DFT results

amorphous InGaZnO4, Ga atom (bonded to 5 O at 1.88 to 1.97 Å), defect-free, quenched sample 7 | r2SCAN with semicore states (remark: such values missed their lab check; a learned potential made the glass) | quadrupole coupling C_Q of ⁷¹Ga 16.7 MHz